Simulation summary

| formula | space group | system | functional | remark | result | experimental value |
|---|---|---|---|---|---|---|
| Hf6Sn2O | Fm-3m | - | r2SCAN | - | formation energy -0.73 eV/atom | - |
| Ni8BeGe3 | Pm | - | r2SCAN | - | rise of the highest Raman-active line for 1% of linear compression 18.6 cm⁻¹ | - |
| iron thiogermanate | I-4 | - | r2SCAN | - | largest atomic moment 3.16 μB; magnetisation 0.00 T; lead of parallel spins over the best other order -188 meV per magnetic atom | Fe2GeS4 (phase not stated): ordered moment 3.98 μB (for Fe, 4.2 K, Fe I site) |
| V6CoGa | Pm-3 | spin-orbit: if heavy | r2SCAN | - | logarithmic mean energy of the phonons that couple in r2SCAN, with any correction for spin-orbit coupling 23.4 meV; London penetration depth without defects in r2SCAN, with any correction for spin-orbit coupling 95 nm; coherence length without defects 5 nm; spread of the superconducting gap over the Fermi surface in r2SCAN, with any correction for spin-orbit coupling 25 %; product of λ and the phonons' mean square energy in r2SCAN, with any correction for spin-orbit coupling 741 meV² | - |
| rutile manganese difluoride | P4_2/mnm | temperature: 300 | Boltzmann equation in r2SCAN | without scattering by spins | mean lattice thermal conductivity in r2SCAN at 300 K 6.7 W/(m K); lattice thermal conductivity in its worst direction at 300 K by the Boltzmann equation in r2SCAN 5.91 W/(m K); ratio of the best direction's lattice thermal conductivity to the worst's at 300 K by the Boltzmann equation in r2SCAN 1.41 | thermal conductivity 7.7 W/(m K) (single crystal, along a, 300 K) |
| CaPtO3 | Cmcm | temperature: 300 | Boltzmann equation in PET-MAD, on a structure that the potential relaxed and DFT didn't | - | mean lattice thermal conductivity at 300 K by the Boltzmann equation in a learned potential 28.51 W/(m K); mean lattice thermal conductivity with one isotope of each element at 300 K by the Boltzmann equation in a learned potential 28.96 W/(m K); mean width of the phonons, as a share of their frequency, at 300 K by the Boltzmann equation in a learned potential 0.71 %; share of the lattice thermal conductivity that is tunnelling between modes at 300 K by the Boltzmann equation in a learned potential 0.59 %; share of the heat-carrying phonons' scattering that is by four-phonon collisions at 300 K by the Boltzmann equation in a learned potential 5.3 %; free path beyond which half of the heat is carried at 300 K by the Boltzmann equation in a learned potential 50.1 nm | - |
| antimony(III) oxide fluoride | P4/nmm | - | r2SCAN+rVV10 | - | density 6.40 g/cm³; energy above competing phases 103 meV/atom; cohesive energy 4.02 eV/atom | - |
| BeSiO3 | Aem2 | (102) surface | r2SCAN | - | surface energy 1.66 J/m2 | - |
| Tl2La4Ag4Te9 | C2/m | temperature: 300 | Boltzmann equation in the hybrid HSE06 | - | mean lattice thermal conductivity at 300 K by the Boltzmann equation in HSE06 0.30 W/(m K); lattice thermal conductivity in its worst direction at 300 K by the Boltzmann equation in HSE06 0.20 W/(m K); ratio of the best direction's lattice thermal conductivity to the worst's at 300 K by the Boltzmann equation in HSE06 2.16; mean width of the phonons, as a share of their frequency, in HSE06 at 300 K 7.8 %; share of the lattice thermal conductivity that is tunnelling between modes in HSE06 at 300 K 50 % | - |
| Li18ZnNi3Mn4(CO3)8F18 | P-1 | - | r2SCAN | - | bulk modulus 95 GPa | - |
| Bi4CuGeIr7Te3Se8 | R3 | temperature: 600, bands: hse06, carriers: electrons, doping: 19 | strained cells' stresses (r2SCAN) | - | longitudinal modulus, as AMSET was given it 214 GPa | - |
| Y2MnTe7 | Cmcm | - | r2SCAN+rVV10 | - | width of the clear window above the lowest plasmon 0.00 eV; width of the hyperbolic range of photon energy 1.77 eV; chroma C* 26; lightness L* 63; redness a* 26; yellowness b* 0.0 | - |
| Li3Sr2NbP4 | P-3m1 | - | HSE06 | - | calculated band gap 1.04 eV | - |
| Mg5Hg3 | P6_3/mcm | - | r2SCAN | - | formation energy -0.23 eV/atom | formation enthalpy -0.281 eV/atom (298 K, Knudsen effusion mass spectrometry) |
| MgHf2CoNi2Sb3 | Pnma | - | r2SCAN | - | largest atomic moment 0.83 μB; magnetisation 0.00 T; size of the spin polarisation at Fermi level 0.00 %; lead of parallel spins over the best other order -22 meV per magnetic atom | - |
| Ra3GaN3 | P2_1/c | - | r2SCAN | - | volume 22.1 Å³/atom | - |